Calculated properties

formula	symmetry	case	theory	surface energy [J/m2]
Sn4Ti7	R-3m, #166	(10-11) surface, 14.3 Å thin film	r²SCAN	1.71
Zr2Zn3	P4/mbm	(100) surface, 9.7 Å film	MACE-MPA-0 (machine-learned potential)	1.61